Task: estimate the MVS result for CsCl-type FeSi (+2% biaxial strain in the (001) plane) (remark: doubtful).
Answer: mean Fermi velocity 1.740 10⁵ m/s